Simulation summary

formula & case & theory & remark & total electron-impact ionization cross section at 50 eV [Å²] & total electron-impact ionization cross section at 70 eV [Å²] & total electron-impact ionization cross section at 100 eV [Å²] & total electron-impact ionization cross section at 200 eV [Å²] & total electron-impact ionization cross section at 500 eV [Å²] & total electron-impact ionization cross section at 1000 eV [Å²] \\
\hline
gaseous PH(NEt2)2 & name: bis(diethylamino)phosphine & binary-encounter-Bethe (BEB) theory on Hartree-Fock orbitals with an ωB97M-V threshold & not checked against measurements & 27.4 & 29.1 & 28.4 & 22.5 & 13.2 & 7.96 \\
gaseous GeH2(NHMe2) & name: (dimethylamine)dihydridogermanium & binary-encounter-Bethe (BEB) theory on G0W0 levels//ωB97X-D3(BJ) & not checked against measurements & 13.7 & 13.9 & 13.1 & 9.94 & 5.65 & 3.38 \\